First-principles data

Compound; Case; Theory; Remark; Result
the reaction CH2CHCHO* → CH2CHCO* + H* on Ru(0001); -; rev-vdW-DF2; this method missed its lab check; "energy barrier for the surface reaction from the adsorbed initial state 0.20 eV; transition-state level on the energy profile, with the gas-phase reactant as zero -2.23 eV"
*MoOBr3 → *MoBr3 + *O over Mo(111); -; optB88-vdW//rev-vdW-DF2; "the same calculation in rev-vdW-DF2 missed its lab check; only an estimate, as no saddle converged; further bonds break past the saddle"; energy barrier for the surface reaction from the adsorbed initial state 0.11 eV
the reaction SiH3N(CH3)2* → N(CH3)2* + SiH3* on Si-terminated hexagonal MoSi2(10-11); -; optB88-vdW//rev-vdW-DF2; the same calculation in rev-vdW-DF2 missed its lab check; "energy barrier for the surface reaction from the adsorbed initial state 0.54 eV; transition-state level on the energy profile, with the gas-phase reactant as zero -0.22 eV"
the reaction cyclo[C(CHCH3)CHCHCHCH]* → cyclo[C(CCH3)CHCHCHCH]* + H* on Si-terminated CoSi2(111); -; optB88-vdW//rev-vdW-DF2; the same calculation in rev-vdW-DF2 missed its lab check; "energy barrier for the surface reaction from the adsorbed initial state 0.81 eV; transition-state level on the energy profile, with the gas-phase reactant as zero -0.80 eV"
reaction RhCp(CO)2* → Rh(CO)2* + (Cp)* on Rh(111) precovered with 5.1 H per nm²; 1.57 nm² cell; rev-vdW-DF2; "this method missed its lab check on clean surfaces' barriers; only an estimate, as no saddle converged; DFT didn't follow the whole path"; "energy barrier for the surface reaction from the adsorbed initial state 0.53 eV; transition-state level on the energy profile, with the gas-phase reactant as zero -2.60 eV"
elementary step CH2NCH2* → CH2N* + CH2* on HfN(100) with mixed Hf/N termination; -; optB88-vdW//rev-vdW-DF2; "the same calculation in rev-vdW-DF2 missed its lab check; the program warned about an electronic state"; energy barrier for the surface reaction from the adsorbed initial state 0.97 eV
elementary step SiH3SiH* → SiH3* + SiH* on NiSi(111) with mixed Ni/Si termination; -; RPBE//rev-vdW-DF2; the surface itself rearranges; energy barrier for the surface reaction from the adsorbed initial state 0.39 eV
reaction Mo(N(CH3)2)4(NH2)* → Mo(N(CH3)2)4(NH)* + H* on Mo/N-terminated β-Mo2N(001); -; optB88-vdW//rev-vdW-DF2; the same calculation in rev-vdW-DF2 missed its lab check; energy barrier for the surface reaction from the adsorbed initial state 1.17 eV